DFT results

formula, case, functional, result
gaseous FeCl(CO)⁻, "triplet, anion of: carbonylchloroiron", ωB97X-D3(BJ), Fe-Cl distance 2.210 Å; Fe-C distance 1.715 Å; C-Fe-Cl angle 180 degrees
gaseous FeCl2(CO)⁻, "quartet, anion of: carbonyldichloroiron", ωB97X-D3(BJ), Fe-Cl distance (center to ligand) 2.285 Å; Fe-C distance 1.809 Å; C-Fe-Cl angle 118 degrees; Cl-Fe-Cl angle 124 degrees